First-principles data

Calculations on WCo$_2$Cu in I4/mmm, no. 139 with MACE-MPA-0 (machine-learned potential) yield a bulk modulus of 246 GPa.